Compound  System  Method  Mo-H internuclear distance for the bond broken in going from reactants to products [angstrom]  Mo–H Mayer BO (bond cleaved in the reaction)  C-O internuclear distance for the bond broken in going from reactants to products [angstrom]  C–O Mayer BO (bond cleaved in the reaction)  Mo-O internuclear distance for the bond formed in going from reactants to products [angstrom]  Mo–O Mayer BO (bond made in the reaction)
an intermediate of the gas-phase reaction MoH2Cp2 + Si(OCH3)(OSiH3)3 → MoH(OSi(OSiH3)3)Cp2 + CH4  singlet, whose only reacting bonds are the old Mo-H and the new C-H; second reactant: a molecular model of a methoxy group; surface modeled: silica  ωB97X-D3(BJ)  2.00  0.18  2.96  0.00  3.63  0.00